Computed values

Within DFT (r2SCAN), a sodium interstitial (Na_i) in hexagonal GaN (charge state +1) is found to have a distance between Na and its 3 nearest N neighbours of 2.13 Å, a spring constant along the Na–N axis for each of the 3 nearest N atoms of 5.8 eV/Å², a distance between Na and its 3 nearest Ga neighbours of 2.28 Å, a spring constant along the Na–Ga axis for each of the 3 nearest Ga atoms of 7.5 eV/Å², a 4th to 6th shortest Na–N interatomic distance of 2.40 Å and a k_stretch(Na–N) for the 4th–6th nearest N of 1.1 eV/Å².